{"compound": "W diffusion along the Σ7 (21-30)[0001] symmetric tilt grain boundary in hcp Ru", "method": "RPBE", "remark": "the same calculation in r2SCAN missed its lab check", "segregation energy from its most stable site in bulk Ru (negative if bound) [eV]": -0.30}